Formula, System, Theory, Remark, Result
C dangling bond back-bonded to three Si atoms near the SiO2/4H-SiC(11-20) interface, d = 0.9 Å into 4H-SiC from interface 1, HSE06 hybrid DFT, one site in one model, "net spin moment (charge state +1) 0.00 μB; length of the C atom's shortest bond, to Si (charge state +1) 1.843 Å; intrinsic atomic orbital (IAO) charge of the C atom (charge state +1) -0.62 e"
an O vacancy near the interface of SiO2 on Si(001) (model 2), "5.2 Å into the amorphous SiO2 from interface 1, at a site bonded to 2 Si", HSE06 hybrid DFT, one site in one model, "net spin moment (charge state +1) 1 μB; shortest distance across the vacancy, Si-Si (charge state +1) 4.51 Å; largest Hirshfeld spin of one atom, on Si (charge state +1) 0.65 μB"
(N_O + H) near the a-SiO2/a-InGaZnO4 interface (model 2), "d_int = 1.5 Å (in a-InGaZnO4, from interface #1)", HSE06 hybrid DFT, one site in one model; the passivant doesn't stay bonded at the defect; its depth differs with its charge, "net spin moment (charge state +4) 2 μB; largest Hirshfeld spin of one atom, on N (charge state +4) 1.00 μB"